Computed values

crystal	system	functional	remark	result
substitutional Ta on Al sites at the (101)[010] symmetric tilt grain boundary of θ-phase CuAl2	areal solute density 1/0.92 nm⁻²	DFT (r2SCAN)	not checked against measurements; a lower structure of the clean boundary exists	Rice-Wang change in the work of separation per solute atom (negative if embrittling) (solute at its most stable site on either fracture surface) 0.31 eV; change in the work of separation per area (solute at its most stable site on either fracture surface) 0.05 J/m²; free-surface segregation energy from a substitutional site in bulk CuAl2 (negative if bound) (solute at its most stable site on either fracture surface) 0.17 eV
Ru-site W at the [1-10] symmetric tilt Σ3 (111) grain boundary in CsCl-type RuAl	areal solute density 1/0.62 nm⁻²	RPBE	not checked against measurements; the fracture surfaces are metastable	Rice-Wang change in the work of separation per solute atom (negative if embrittling) (solute left where the cleavage finds it) -0.02 eV
Al-site Cu at the [1-10] symmetric tilt Σ3 (111) grain boundary in CsCl-type RhAl	areal solute density 1/0.61 nm⁻²	RPBE	not checked against measurements; the fracture surfaces are metastable	Rice-Wang change in the work of separation per solute atom (negative if embrittling) (solute at its most stable site on either fracture surface) 0.47 eV
Ge at the Σ17 (530)[001] symmetric tilt boundary in bcc Mo	areal solute density 1/0.87 nm⁻²	RPBE	only its sign in r2SCAN was checked against measurements	Rice-Wang change in the work of separation per solute atom (negative if embrittling) (solute left where the cleavage finds it) -1.43 eV
Mo at the Σ11 (113)[1-10] symmetric tilt grain boundary of fcc Rh	areal solute density 1/0.84 nm⁻²	RPBE	only its sign in r2SCAN was checked against measurements	Rice-Wang change in the work of separation per solute atom (negative if embrittling) (solute left where the cleavage finds it) 0.14 eV
Mo at the Rh(111)/TiN(111) coincidence interface with Ti-terminated TiN	one solute atom per 1.00 nm², with TiN strained -0.4% and -0.4% to fit a 16:13 surface-cell match at 13.9° rotation	RPBE	the same calculation in r2SCAN missed its lab check; an idealized interface, with no sites tried inside the TiN; the conductor would break within itself first	Rice-Wang change in the work of separation per solute atom (negative if embrittling) (solute on the TiN fracture surface) 2.63 eV
RuAl(110) / TiN(111) (N-terminated) coincidence interface containing interstitial H	one solute atom per 1.64 nm², with TiN strained 1.7% and -1.2% to fit a 13:21 surface-cell match at 11.3° rotation	DFT (r2SCAN)	this method missed its lab check; an idealized interface, with no sites tried inside the TiN; the host has moments that may be an artifact	Rice-Wang change in the work of separation per solute atom (negative if embrittling) (solute on the TiN fracture surface) -1.43 eV; change in the work of separation per area (solute on the TiN fracture surface) -0.14 J/m²
As-for-Si substitution at the Σ5 (210)[001] STGB of fluorite NiSi2	areal solute density 1/1.30 nm⁻²	RPBE	not checked against measurements; the cut leaves faces that lie above the crystal's plain ones	Rice-Wang change in the work of separation per solute atom (negative if embrittling) (solute left where the cleavage finds it) -0.43 eV
interstitial B at the Σ3 (112)[1-10] symmetric tilt grain boundary in fluorite CoSi2	areal solute density 1/1.04 nm⁻²	DFT-PBEsol	not checked against measurements; the fracture surfaces are metastable	Rice-Wang change in the work of separation per solute atom (negative if embrittling) (solute left where the cleavage finds it) -0.28 eV
Mn at the coincidence interface of Cu(111) with bcc Ta(110)	one solute atom per 0.78 nm², matched at 14:10 surface cells, rotated by 10.2°, Ta strained by 3.1% and -2.7%	RPBE	the same calculation in r2SCAN missed its lab check; an idealized interface, with no sites tried inside the Ta; the conductor would break within itself first	Rice-Wang change in the work of separation per solute atom (negative if embrittling) (solute on the Cu fracture surface) 0.23 eV
Cl replacing Si at the (131) twin boundary in C54-phase TiSi2	areal solute density 1/0.73 nm⁻², indices referred to a cell with a < b < c	RPBE	not checked against measurements	Rice-Wang change in the work of separation per solute atom (negative if embrittling) (solute at its most stable site on either fracture surface) -3.29 eV
O-doped Σ9 (114)[1-10] symmetric tilt grain boundary of fcc Ir	areal solute density 1/1.25 nm⁻²	DFT-PBEsol	only its sign in r2SCAN was checked against measurements; the parted cell's thin grains changed as it relaxed	Rice-Wang change in the work of separation per solute atom (negative if embrittling) (solute at its most stable site on either fracture surface) -2.82 eV